According to r2SCAN meta-GGA, Sb diffusion along the Σ5 (210)[001] symmetric tilt grain boundary in fcc Ir (remark: this method missed its lab check) has a migration energy of the Sb–vacancy pair on Ir sites along [001] of 2.30 eV, a migration energy of the Sb–vacancy pair on Ir sites along [1-20] of 2.65 eV, a Sb interstitial(cy) migration barrier along [001] of 1.20 eV and a Sb interstitial(cy) migration barrier along [1-20] of 2.06 eV.